First-principles data

| Crystal | Space group | Functional | Result |
|---|---|---|---|
| Ga2Te3 (gallium telluride) | I4_1md | r2SCAN and r2SCAN+rVV10 | ion-clamped dielectric constant 7.23; ionic permittivity 2.23; optical index n 2.69; birefringence magnitude 0.115; reflectance in the transparent region below the gap 0.210; αe 27.9 Å³ per formula unit |
| Mn3O4 (manganese oxide) | I4_1/a | r2SCAN+U and HSE06 | low-frequency dielectric constant 11.3 |